Calculated properties

Compound; Symmetry; System; Theory; Ionization energy [eV]
orthorhombic LiSrAs (0 1 0); Pnma, orthorhombic; 11.2 Å thin film; HSE06; 3.3